First-principles data

Within HSE06, the point defect K$_\text{Ga}$ in wurtzite GaN in P6$_3$mc (in its lowest form at each charge) (remark: the spin is unsure; not checked against measurements) is found to have a relaxation volume (charge 0) of 15.3 Å³, a slope of the formation energy with tensile biaxial strain in the (001) plane (charge 0) of -302 meV/%, a slope of the formation energy with tensile strain under uniaxial stress along [100] (charge 0, minimum over orientations) of -108 meV/% and a slope of the formation energy with tensile strain under uniaxial stress along [100] (charge 0, maximum over orientations) of -100 meV/%.
Ti on Cu's site in θ-CuAl2 in I4/mcm was studied in RPBE (remark: not checked against measurements), where its relaxation volume equals 11.0 Å³, its slope of the formation energy with tensile biaxial strain in the (001) plane equals -87 meV/% and its slope of the formation energy with tensile strain under uniaxial stress along [100] equals -28 meV/%.